Calculated properties

Q: What does DFT-r2SCAN give for vacancy-assisted Os migration in hexagonal Ta2AlC (tantalum aluminum carbide) [#194] (on Al's site, paired with a vacancy of Al)?
A: The Os magnetic moment in the lowest-energy configuration is 0 Bohr magnetons, the defect-induced volume change upon relaxation, lowest-energy state is 2.0 Å^3, the d_min(Os-Al) in the lowest-energy configuration is 2.56 Å and the d_min(Os-Ta) in the lowest-energy configuration is 2.70 Å.